Simulation summary

At the BLYP level, Fe2PtPd (#47) (remark: doubtful: it includes the strain energy of another functional's geometry) shows a heat of formation of -0.09 eV per atom.
At the MACE-MPA-0 (machine-learned potential) level, Ta6C2N (#149) (biaxial ε∥ = +1.5%, (0001) plane) shows an atomic volume of 14.0 A^3/atom.
At the GGA-PBE level, a sheet of YInTe2Cl2 (+1.2% biaxial strain in its plane) shows an effective mass of electrons of 0.81 m0.
At the PBE+D3(BJ) level, Mo4S5Se3 (#156) shows a calculated minimum direct energy gap of 1.278 eV.